Relaxed structures from a DFT study of Al on Si's site next to Mg on Si's site in SiC (P63mc)

They can include metastable forms and reference structures, such as a clean host or a free molecule. Learned potentials proposed many of the starting structures, and made any amorphous part.

A periodic cell (AlC200MgSi198, charge -2, net moment 1 μB), relaxed in r2SCAN:
400
Lattice="15.3893 0 0 -7.6947 13.3275 0 0 0 20.1545" pbc="T T T"
Si -0.001 0.001 0.004
Si 3.078 0.001 -0.001
Si 6.155 0.001 -0.001
Si 9.233 0.001 -0.001
Si 12.312 0.001 0.004
Si -1.539 2.666 0.003
Si 1.538 2.667 0.002
Si 4.617 2.667 0.001
Si 7.694 2.667 0.001
Si 10.773 2.667 0.002
Si -3.079 5.332 -0.001
Si 0.001 5.332 -0.001
Si 3.078 5.332 0.001
Si 6.155 5.332 0.001
Si 9.233 5.332 0.001
Si -4.618 7.997 -0.001
Si 1.54 7.997 -0.001
Si 4.617 7.997 0.001
Si 7.694 7.997 0.001
Si -6.157 10.661 0
Si -3.078 10.662 -0.002
Si 0 10.662 -0.002
Si 3.078 10.661 0
Si 6.155 10.662 0.004
C 0.001 0.001 1.889
C 3.08 0.001 1.882
C 6.155 0.001 1.886
C 9.231 0.001 1.882
C 12.31 0.001 1.889
C -1.539 2.668 1.887
C 1.539 2.667 1.888
C 4.618 2.667 1.887
C 7.693 2.667 1.887
C 10.772 2.667 1.888
C -3.08 5.335 1.883
C 0.002 5.335 1.883
C 3.079 5.333 1.888
C 6.155 5.333 1.889
C 9.232 5.333 1.888
C -4.618 7.999 1.885
C -1.539 8 1.883
C 1.54 7.999 1.885
C 4.617 7.998 1.889
C 7.694 7.998 1.889
C -6.156 10.661 1.884
C -3.078 10.663 1.885
C 0 10.663 1.885
C 3.077 10.661 1.884
C 6.155 10.663 1.89
Si -0.002 1.78 2.528
Si 3.078 1.777 2.519
Si 6.155 1.778 2.52
Si 9.233 1.777 2.519
Si 12.313 1.78 2.528
Si -1.539 4.447 2.518
Si 1.538 4.444 2.521
Si 4.616 4.444 2.522
Si 7.695 4.444 2.522
Si 10.773 4.444 2.521
Si -3.078 7.111 2.516
Si 0 7.111 2.516
Si 3.078 7.11 2.522
Si 6.155 7.11 2.522
Si 9.233 7.11 2.522
Si -4.617 9.775 2.519
Si -1.539 9.775 2.518
Si 1.539 9.775 2.519
Si 4.617 9.776 2.523
Si 7.694 9.776 2.523
Si -6.153 12.439 2.516
Si -3.078 12.44 2.519
Si 0 12.44 2.519
Si 3.074 12.439 2.516
Si 6.155 12.442 2.527
C -0.002 1.781 4.416
C 3.082 1.776 4.407
C 6.155 1.778 4.412
C 9.229 1.776 4.407
C 12.313 1.781 4.416
C 1.539 4.446 4.411
C 4.617 4.444 4.415
C 7.694 4.444 4.415
C 10.772 4.446 4.411
C -1.539 4.458 4.398
C -3.079 7.118 4.404
C 0.001 7.118 4.404
C 3.078 7.11 4.415
C 6.155 7.11 4.416
C 9.233 7.11 4.415
C -4.615 9.775 4.41
C -1.539 9.777 4.41
C 1.537 9.775 4.41
C 4.616 9.776 4.416
C 7.695 9.776 4.416
C -6.145 12.436 4.397
C -3.075 12.44 4.41
C -0.003 12.44 4.41
C 3.067 12.436 4.397
C 6.155 12.443 4.415
Si 3.08 0 5.039
Si 6.155 0.001 5.039
Si 9.231 0 5.039
Si 1.539 2.663 5.039
Si 4.616 2.665 5.04
Si 7.695 2.665 5.04
Si 10.772 2.663 5.039
Si -3.076 5.341 5.035
Si -0.002 5.341 5.035
Si 3.075 5.331 5.043
Si 6.155 5.332 5.041
Si 9.236 5.331 5.043
Si -4.615 8 5.038
Si -1.539 8 5.036
Si 1.537 8 5.038
Si 4.616 8 5.042
Si 7.695 8 5.042
Si -6.152 10.666 5.039
Si -3.077 10.664 5.037
Si -0.001 10.664 5.037
Si 3.074 10.666 5.039
Si 6.155 10.671 5.045
Si -7.682 13.326 5.047
Si 4.604 13.326 5.047
Si -1.539 2.687 5.064
C 3.097 0.001 6.926
C 6.155 0.001 6.926
C 9.214 0.001 6.926
C 1.551 2.661 6.909
C 4.62 2.667 6.925
C 7.691 2.667 6.925
C 10.76 2.661 6.909
C -1.539 2.771 6.918
C 3.079 5.333 6.929
C 6.155 5.333 6.928
C 9.232 5.333 6.929
C -3.088 5.362 6.906
C 0.01 5.362 6.906
C -4.618 8.003 6.924
C -1.539 8.004 6.923
C 1.54 8.003 6.924
C 4.617 7.999 6.929
C 7.694 7.999 6.929
C -6.147 10.652 6.925
C -3.076 10.663 6.925
C -0.003 10.663 6.925
C 3.068 10.652 6.925
C 6.155 10.668 6.931
C -7.615 13.287 6.892
C 4.537 13.287 6.892
Si 1.54 0.881 7.547
Si 10.771 0.881 7.547
Al 13.85 0.897 7.529
Si -1.539 6.219 7.55
Si 4.603 11.563 7.55
Si 7.708 11.563 7.55
Si 4.621 0.889 7.557
Si 7.69 0.889 7.557
Si 3.075 3.55 7.562
Si 9.236 3.55 7.562
Si 0.02 3.582 7.557
Si 6.155 3.554 7.559
Si 12.291 3.582 7.557
Si 1.537 6.228 7.56
Si 4.615 6.221 7.559
Si 7.696 6.221 7.559
Si 10.774 6.228 7.56
Si -3.078 8.886 7.556
Si -0.001 8.886 7.556
Si 3.074 8.887 7.557
Si 6.155 8.894 7.558
Si 9.237 8.887 7.557
Si -4.615 11.553 7.555
Si -1.539 11.552 7.556
Si 1.536 11.553 7.555
C 0.175 3.647 9.373
C 12.136 3.647 9.373
C -1.539 6.218 9.446
C 13.85 0.634 9.467
C 1.547 0.889 9.453
C 4.622 0.888 9.455
C 7.689 0.888 9.455
C 10.764 0.889 9.453
C 3.117 3.552 9.456
C 6.155 3.556 9.454
C 9.194 3.552 9.456
C 4.62 6.224 9.454
C 7.691 6.224 9.454
C 1.555 6.253 9.454
C 10.756 6.253 9.454
C -3.077 8.888 9.453
C -0.001 8.888 9.453
C 3.079 8.89 9.454
C 6.155 8.887 9.455
C 9.232 8.89 9.454
C 4.6 11.529 9.454
C 7.711 11.529 9.454
C -4.612 11.551 9.454
C -1.539 11.551 9.453
C 1.534 11.551 9.454
Mg -1.539 2.696 10.033
Si 3.077 0.005 10.074
Si 6.155 0 10.076
Si 9.234 0.005 10.074
Si 1.547 2.688 10.057
Si 4.627 2.668 10.076
Si 7.684 2.668 10.076
Si 10.763 2.688 10.057
Si 0.019 5.321 10.056
Si 3.078 5.331 10.07
Si 6.155 5.332 10.073
Si 9.233 5.331 10.07
Si 12.292 5.321 10.056
Si -4.621 8.005 10.076
Si -1.539 7.986 10.07
Si 1.543 8.005 10.076
Si 4.617 7.999 10.074
Si 7.694 7.999 10.074
Si -6.148 10.659 10.078
Si -3.076 10.662 10.074
Si -0.002 10.662 10.074
Si 3.069 10.659 10.078
Si 6.155 10.667 10.072
Si -7.669 13.308 10.107
Si 4.591 13.308 10.107
C 1.54 2.663 11.966
C 4.62 2.663 11.969
C 7.691 2.663 11.969
C 10.771 2.663 11.966
C -0.001 5.326 11.963
C 3.078 5.33 11.965
C 6.155 5.331 11.966
C 9.233 5.33 11.965
C 12.312 5.326 11.963
C -4.615 7.997 11.969
C -1.539 7.993 11.964
C 1.537 7.997 11.969
C 4.616 7.998 11.966
C 7.695 7.998 11.966
C -6.15 10.66 11.971
C -3.077 10.661 11.967
C -0.002 10.661 11.967
C 3.072 10.66 11.971
C 6.155 10.664 11.967
C -7.679 13.319 11.996
C -4.613 13.326 11.97
C -1.539 13.326 11.968
C 1.535 13.326 11.97
C 4.6 13.319 11.996
C 13.85 2.646 12.136
Si -0.011 1.783 12.615
Si 3.072 1.78 12.592
Si 6.155 1.777 12.597
Si 9.239 1.78 12.592
Si 12.322 1.783 12.615
Si -1.539 4.415 12.6
Si 1.532 4.436 12.589
Si 4.615 4.441 12.592
Si 7.696 4.441 12.592
Si 10.779 4.436 12.589
Si -3.076 7.096 12.589
Si -0.002 7.096 12.589
Si 3.076 7.106 12.592
Si 6.155 7.108 12.593
Si 9.235 7.106 12.592
Si -4.615 9.77 12.597
Si -1.539 9.768 12.593
Si 1.536 9.77 12.597
Si 4.616 9.776 12.594
Si 7.695 9.776 12.594
Si -6.151 12.438 12.608
Si -3.078 12.439 12.595
Si -0.001 12.439 12.595
Si 3.072 12.438 12.608
Si 6.155 12.445 12.601
C 0.019 1.765 14.523
C 3.081 1.775 14.495
C 6.155 1.776 14.496
C 9.23 1.775 14.495
C 12.292 1.765 14.523
C 1.538 4.44 14.495
C 4.617 4.442 14.492
C 7.694 4.442 14.492
C 10.773 4.44 14.495
C -1.539 4.457 14.513
C -3.079 7.108 14.492
C 0 7.108 14.492
C 3.078 7.107 14.492
C 6.155 7.108 14.492
C 9.233 7.107 14.492
C -4.616 9.772 14.495
C -1.539 9.772 14.492
C 1.537 9.772 14.495
C 4.616 9.774 14.494
C 7.695 9.774 14.494
C -6.149 12.433 14.504
C -3.077 12.437 14.494
C -0.002 12.437 14.494
C 3.071 12.433 14.504
C 6.155 12.44 14.502
Si 0.005 -0.001 15.124
Si 3.08 0 15.117
Si 6.155 -0.001 15.114
Si 9.231 0 15.117
Si 12.306 -0.001 15.124
Si 1.541 2.662 15.122
Si 4.616 2.664 15.113
Si 7.695 2.664 15.113
Si 10.77 2.662 15.122
Si 13.85 2.663 15.101
Si -3.076 5.33 15.117
Si -0.003 5.33 15.117
Si 3.075 5.328 15.112
Si 6.155 5.33 15.112
Si 9.236 5.328 15.112
Si -4.615 7.994 15.112
Si -1.539 7.993 15.111
Si 1.537 7.994 15.112
Si 4.616 7.996 15.112
Si 7.695 7.996 15.112
Si -6.154 10.66 15.117
Si -3.077 10.661 15.114
Si -0.001 10.661 15.114
Si 3.075 10.66 15.117
Si 6.155 10.664 15.116
C 3.079 0 17.008
C 6.155 0 17.005
C 9.232 0 17.008
C -1.539 2.665 17.005
C 1.543 2.667 17.014
C 4.617 2.667 17.006
C 7.694 2.667 17.006
C 10.768 2.667 17.014
C 0.003 5.332 17.01
C 3.079 5.331 17.005
C 6.155 5.331 17.004
C 9.232 5.331 17.005
C 12.308 5.332 17.01
C -4.618 7.995 17.004
C -1.539 7.996 17.004
C 1.539 7.995 17.004
C 4.617 7.996 17.004
C 7.694 7.996 17.004
C -3.078 10.661 17.005
C -0.001 10.661 17.005
C 3.078 10.66 17.008
C 6.155 10.66 17.008
C 9.233 10.66 17.008
C 4.616 13.323 17.015
C 7.695 13.323 17.015
Si 1.538 0.889 17.638
Si 4.617 0.89 17.635
Si 7.694 0.89 17.635
Si 10.773 0.889 17.638
Si 13.85 0.889 17.637
Si -0.001 3.553 17.635
Si 3.078 3.555 17.638
Si 6.155 3.555 17.634
Si 9.233 3.555 17.638
Si 12.312 3.553 17.635
Si -1.539 6.218 17.634
Si 1.539 6.218 17.636
Si 4.616 6.219 17.634
Si 7.694 6.219 17.634
Si 10.772 6.218 17.636
Si -3.078 8.884 17.633
Si 0 8.884 17.633
Si 3.077 8.884 17.635
Si 6.155 8.885 17.635
Si 9.233 8.884 17.635
Si 4.617 11.549 17.64
Si 7.694 11.549 17.64
Si -4.617 11.55 17.635
Si -1.539 11.55 17.634
Si 1.539 11.55 17.635
C 1.539 0.889 19.533
C 4.617 0.89 19.53
C 7.693 0.89 19.53
C 10.772 0.889 19.533
C 13.85 0.889 19.533
C 0 3.555 19.532
C 3.079 3.556 19.533
C 6.155 3.556 19.53
C 9.232 3.556 19.533
C 12.311 3.555 19.532
C -1.539 6.22 19.53
C 1.541 6.221 19.531
C 4.617 6.22 19.531
C 7.694 6.22 19.531
C 10.77 6.221 19.531
C -3.079 8.885 19.528
C 0 8.885 19.528
C 3.078 8.884 19.529
C 6.155 8.885 19.531
C 9.232 8.884 19.529
C 4.617 11.55 19.534
C 7.694 11.55 19.534
C -4.617 11.551 19.53
C -1.539 11.551 19.529
C 1.539 11.551 19.53
Si -1.539 7.997 20.152
